1. thorium beryllium carbide (ThBeC) (space group P6<sub>3</sub>/mmc): r²SCAN+rVV10 density 10.34 g/cm³, energy above competing phases 71 meV/atom, cohesive energy 6.26 eV/atom, states at Fermi level 0.18 per eV per atom
2. Na<sub>2</sub>Ag<sub>2</sub>Br<sub>3</sub>Cl (space group P4/mmm): DFT (r2SCAN) volume 24 Å³ per atom
3. Li<sub>3</sub>BN<sub>2</sub> (space group C2/c): r²SCAN+rVV10 lowest optical vibration 139 cm⁻¹, highest vibration at Γ, with the longitudinal shift 1834 cm⁻¹, total width of the hyperbolic ranges 476 cm⁻¹
4. lutetium actinium cobalt oxide (LuAc<sub>2</sub>CoO<sub>6</sub>) (space group R-3): r²SCAN+U formation energy -3.2 eV per atom
5. Na2BaAg2Se3 (space group P4mm): r²SCAN+rVV10 net magnetic moment 0.0 μB per atom
6. half-Heusler LiMgBi: DFT (r2SCAN) volume 26 Å³ per atom
7. lanthanum ruthenium gallium boride (LaRu<sub>2</sub>Ga<sub>2</sub>B) (space group P4/mmm): DFT (PBEsol) logarithmic mean energy of the phonons that couple 18.4 meV, product of λ and the phonons' mean square energy 85 meV²
8. ScMgSi (space group P-62m): DFT (r2SCAN) largest atomic moment 0.39 μB, magnetisation 0.18 T, size of the spin polarisation at Fermi level 11 %, lead of parallel spins over the best other order 7 meV per magnetic atom